## aqueous oxidation of the Si-Si bond of Si(OH)3-SiH2BH3⁻ (a cluster model of boron-doped silicon) by peracetic acid, 3 additional explicit water molecules, 1 M etchant, stepwise oxidation
B3LYP-D4/C-PCM results
remark: this method missed its lab check
free-energy increase ΔG at 25 °C between the two states identified by ωB97M-V as setting the barrier: 85.7 kJ/mol

## wurtzite aluminium nitride (space group P6_3mc, #186), complex of the N self-interstitial and a B atom occupying an Al lattice site, charge 0, spin 1/2, about Cs symmetry, nucleus: Al with 4 N at 1.88 to 1.91 Å, 4.21 Å from the atom with the most spin, mean of 2 alike
DD-PBE0 on HSE06 geometries results
remark: the isotropic part lacks core polarization
isotropic component of the aluminum-27 hyperfine interaction: 5.02 MHz
b(²⁷Al) = (A_∥ − A_iso)/2: 0.58 MHz

## a-InGaZnO (In:Ga:Zn = 2:1:3), Zn atom (bonded to 4 O; 3.56 Å from the defect) at an O vacancy holding one H (charge +1; as H on metal; the missing O was bonded to 2 In and 1 Ga; nearest metals In at 2.1 Å, In at 2.3 Å, Ga at 2.7 Å, Zn at 3.0 Å and Ga at 3.2 Å)
r²SCAN results
remark: such values missed their lab check; a learned potential made the glass; includes a lasting rearrangement of the glass
electric quadrupole interaction constant C_Q(⁶⁷Zn): 22.1 MHz
electric-field-gradient (EFG) asymmetry η: 0.46

## clean (001) facet of m-WO3, etch step SF6(g) → F (on 1 W) + SF5 (on 1 O) (SF6 breaking its S-F bond), 1.08 nm² slab cell
RPBE//r²SCAN+rVV10 results
remark: not checked against measurements
energy of adsorption before the reaction step (negative if bound): 0.34 eV
reaction energy referenced to the separated reactants: 0.94 eV
reaction energy ΔE for the same dissociation step (most stable product found relative to the isolated reactants, possibly bonded differently than in the equation): 1.07 eV

## ceria (CeO2) (space group Fm-3m), Be on Ce's site
HSE results
maximum stable charge state, q_max: 4 e
lowest stable defect charge state: -2 e

## pristine Pd(111), ordered monolayer of the phosphonic acid C12H27O3P (R-PO(OH)2 → RPO3H* + ½ H2, R = dodecyl), 1-molecule cell, 3.81 molecules/nm²
rev-vdW-DF2 results
remark: this kind of calculation missed its lab check; r2SCAN+rVV10's magnetism here may be an artefact
adlayer thickness from the outermost atom of the uncoated surface to that of the adsorbates, disregarding hydrogen: 13.0 Å

## β-Si3N4(0001) with OH and NH coverages of 6.0 and 6.0 nm⁻², etch step (*N)2(*NH)Si(OH) + H2O(g) + H2O(g) → (*N)(*NH)Si(OH)2 + *NH + H2O(g) (H2O breaking the Si-N back bond (to *N), with a second H2O as the proton's relay), A_cell = 1.50 nm²
HSE06-D3(BJ)//r²SCAN+rVV10 with a ωB97M-V cluster correction results
remark: r2SCAN+rVV10 missed its lab check on barriers; the surface is metastable, as it has a lower form
activation energy from the adsorbed state: 2.31 eV
saddle-point energy relative to the separated-reactant asymptote: 1.18 eV
reverse activation barrier measured from an intermediate state: 1.20 eV

## InGaZnO4 (amorphous, low density, 4.75 g/cm³), O atom (of a hydroxyl; neighbours Ga at 2.05 Å (which has 5 O), Zn at 2.15 Å (4 O), In at 2.33 Å (5 O); H at 0.972 Å; 0.97 Å from the defect) at interstitial H (charge +1; as a hydroxyl; nearest metals Ga at 2.4 Å, Zn at 2.6 Å, In at 2.7 Å, Ga at 3.2 Å and Zn at 3.3 Å)
r²SCAN ΔSCF results
remark: a learned potential made the glass; includes a lasting rearrangement of the glass; without the cell's charged background, about 0.2 eV higher per unit of positive charge
core-electron binding energy shift ΔCEBE of O 1s from the O mean in the defect-free film: 1.50 eV

## H-substituted anatase TiO2 (I41/amd) ([H] = 1.8×10²¹ cm⁻³, 3.12% of O sites), periodic array of neutral dopants, at the undoped r2SCAN lattice, site symmetry mm2
r²SCAN results
remark: not checked against measurements
average distance from H to its nearest neighbors: 2.023 Å
smallest first-neighbour distance around hydrogen: 1.986 Å
maximum nearest-neighbor (NN) distance d_max of H: 2.098 Å
H displacement from the substitutional site: 0.01 Å
mean nearest-neighbour distance at the substitution site in the pristine host: 1.951 Å

## a-InGaZnO (In:Ga:Zn = 1:2:1), O atom (bonded to 1 In, 1 Ga and 2 Zn; 3.35 Å from the defect) at interstitial H (charge +1; as a hydroxyl; nearest metals Ga at 2.5 Å, In at 2.7 Å, In at 3.0 Å, Zn at 3.0 Å and Ga at 3.1 Å)
LAK on r²SCAN geometries results
remark: such values missed their lab check; a learned potential made the glass
oxygen-17 quadrupolar coupling C_Q: -0.78 MHz

## Pca2_1 HfO2 (111) slab in vacuum (6 cation layers), spontaneous polarization along c, positive termination takes up 1 OH⁻ and negative termination 1 H⁺, both per 45 Å²
r²SCAN on r²SCAN+rVV10 geometries results
remark: not checked against measurements
surface energy per unit area (mean of both faces, relative to the crystal and free H2O at 0 K): 1.06 J/m^2
energy with respect to the bulk monoclinic (P21/c) phase and isolated H2O at 0 K: 309.3 meV per cation
energy of the parent bulk crystal relative to the bulk monoclinic (P21/c) phase: 61.7 meV per cation
ΔE_rxn per pair of charges added to the faces (clean-slab reference, H2O consumed, exothermic if negative): -2.680 eV

## anatase TiO2 co-doped with 1 W on Ti and 2 N on O sites per 16 formula units, lowest-energy configuration found, zero stress
HSE06 on r²SCAN+rVV10 geometries results
remark: the same calculation in r2SCAN+rVV10 missed its lab check; these methods wrongly put other TiO2 phases below rutile
energy relative to rutile: -93.1 meV per formula unit